W3Ge2Si4 (space group Fmm2, no. 42) by r²SCAN (remark: doubtful) => near-Fermi-level density of states (DOS, window half-width ≈ 0.2 eV) 0.087 states/eV per atom